r2SCAN meta-GGA gives Mo$_{4}$W$_{5}$ (I4/mmm) a root-mean-square Fermi velocity of 8.59 10⁵ m/s, a plasma frequency along a of 7.18 eV, a plasma frequency along b of 7.18 eV and a plasma frequency along c of 7.59 eV.
r2SCAN meta-GGA gives Rh4Cu (R-3m) a root-mean-square Fermi velocity of 5.21 10⁵ m/s, a plasma frequency along a of 7.91 eV, a plasma frequency along b of 7.91 eV and a plasma frequency along c of 6.10 eV.
r2SCAN meta-GGA gives Ba2AgAl7 (P4mm) a root-mean-square Fermi velocity of 6.13 10⁵ m/s, a plasma frequency along a of 4.11 eV, a plasma frequency along b of 4.11 eV and a plasma frequency along c of 2.92 eV.
r2SCAN meta-GGA predicts that CoGaHf (P-62m) has a root-mean-square Fermi velocity of 2.59 10⁵ m/s, a plasma frequency along a of 2.20 eV, a plasma frequency along b of 2.20 eV and a plasma frequency along c of 3.26 eV.
r2SCAN meta-GGA predicts that AlErY (Pnma) has a root-mean-square Fermi velocity of 2.92 10⁵ m/s.
r2SCAN meta-GGA predicts that Fe5Co4 (I4/mmm) has a root-mean-square Fermi velocity of 7.77 10⁵ m/s, a plasma frequency along a of 6.74 eV, a plasma frequency along b of 6.74 eV and a plasma frequency along c of 6.38 eV.
r2SCAN meta-GGA predicts that Co$_{3}$Mn$_{2}$Si (P-3m1) has a root-mean-square Fermi velocity of 3.02 10⁵ m/s, a plasma frequency along a of 2.91 eV, a plasma frequency along b of 2.91 eV and a plasma frequency along c of 3.07 eV.
r2SCAN meta-GGA predicts that Al$_{19}$Ni$_{5}$Y$_{3}$ (Cmcm) has a root-mean-square Fermi velocity of 4.27 10⁵ m/s, a plasma frequency along a of 3.76 eV, a plasma frequency along b of 2.30 eV and a plasma frequency along c of 1.81 eV.
r2SCAN meta-GGA gives Al$_{4}$CoCu$_{3}$ (Im-3m) a root-mean-square Fermi velocity of 7.81 10⁵ m/s, a plasma frequency along a of 5.81 eV, a plasma frequency along b of 5.81 eV and a plasma frequency along c of 5.81 eV.
r2SCAN meta-GGA gives AlCo$_{2}$V (Fm-3m) a root-mean-square Fermi velocity of 3.46 10⁵ m/s, a plasma frequency along a of 2.73 eV, a plasma frequency along b of 2.73 eV and a plasma frequency along c of 2.73 eV.
r2SCAN meta-GGA gives Al$_{4}$CaY (F-43m) a root-mean-square Fermi velocity of 5.40 10⁵ m/s, a plasma frequency along a of 4.34 eV, a plasma frequency along b of 4.34 eV and a plasma frequency along c of 4.34 eV.
r2SCAN meta-GGA gives Al$_{5}$Rh$_{3}$ (Cmmm) a root-mean-square Fermi velocity of 5.76 10⁵ m/s, a plasma frequency along a of 3.95 eV, a plasma frequency along b of 5.38 eV and a plasma frequency along c of 4.55 eV.
r2SCAN meta-GGA predicts that Cu$_{3}$La$_{4}$Pt (Pm) has a root-mean-square Fermi velocity of 2.94 10⁵ m/s, a plasma frequency along a of 2.65 eV, a plasma frequency along b of 2.97 eV and a plasma frequency along c of 2.99 eV.
r2SCAN meta-GGA predicts that Ni$_{4}$Si (I4/m) has a root-mean-square Fermi velocity of 3.06 10⁵ m/s, a plasma frequency along a of 4.65 eV, a plasma frequency along b of 4.65 eV and a plasma frequency along c of 4.14 eV.
r2SCAN meta-GGA gives Al$_{9}$Co$_{2}$Na (P6/mmm) a root-mean-square Fermi velocity of 6.47 10⁵ m/s, a plasma frequency along a of 3.06 eV, a plasma frequency along b of 3.06 eV and a plasma frequency along c of 4.58 eV.
r2SCAN meta-GGA predicts that Al$_{7}$Zn$_{5}$ (P-3m1) has a root-mean-square Fermi velocity of 12.09 10⁵ m/s, a plasma frequency along a of 9.02 eV, a plasma frequency along b of 9.02 eV and a plasma frequency along c of 8.05 eV.